Q: What does r²SCAN give for HfN [Fm-3m, No. 225] (tensile loading in the [110] direction, uniaxial stress state) (remark: past the first instability in r2SCAN)?
A: The lateral strain ε_lat parallel to [001] at 35% axial extension is -5.6 %, the lateral strain ε_lat parallel to [001] at 37.5% axial extension is -6.0 %, the lateral strain ε_lat parallel to [001] at 40% axial extension is -6.3 %, the lateral strain ε_lat parallel to [001] at 42.5% axial extension is -6.5 % and the lateral strain ε_lat parallel to [001] at 45% axial extension is -6.8 %.

Q: What does PW6B95-D3(BJ)//ωB97X-D3(BJ) give for the gas-phase ligand exchange Al(CH3CH(CH3)O)(CH3)2 + Ga(CH3)3 → Al(CH3)3 + Ga(CH3CH(CH3)O)(CH3)2 (remark: not checked against measurements)?
A: The 298 K reaction enthalpy is 56.1 kJ/mol.

Q: What does r²SCAN give for Cl substituting for O complexed with F substituting for O in sapphire (Al2O3) (defect charge of -2) (remark: such values missed their lab check, which had only other elements)?
A: The Al 2p binding energy shift relative to defect-free bulk in the initial-state approximation (single atom 1.1 Å from the defect centre) is -2.99 eV, the Al 2p binding energy shift relative to defect-free bulk in the initial-state approximation (single atom 2.7 Å from the defect centre) is -1.93 eV, the Al 2p binding energy shift relative to defect-free bulk in the initial-state approximation (single atom 2.8 Å from the defect centre) is -0.67 eV, the Al 2p binding energy shift relative to defect-free bulk in the initial-state approximation (single atom 2.9 Å from the defect centre) is -0.84 eV, the Al 2p binding energy shift relative to defect-free bulk in the initial-state approximation (single atom 3.0 Å from the defect centre) is -0.21 eV and the Al 2p binding energy shift relative to defect-free bulk in the initial-state approximation (single atom 3.1 Å from the defect centre) is -2.57 eV.

Q: What does HSE give for Au substituting for Si in 4H-SiC [P63mc, No. 186] (4H polytype, charge -1, spin 1, on the hexagonal site of Si, about Cs symmetry, nucleus: C with 4 Si at 1.87 to 1.89 Å, 4.78 Å from the atom with the most spin, mean of 2 alike) (remark: the ground state is unsure)?
A: The ¹³C Fermi contact term a is 8.60 MHz, the b(¹³C) (where A∥ = a + 2b) is 1.69 MHz, the N↑ − N↓ in the atom's Voronoi cell is 0.031 electrons, the l = 0 projected spin population in the atom's PAW sphere is 0.003 electrons and the net p-electron spin within the atom's projector augmented-wave sphere is 0.018 electrons.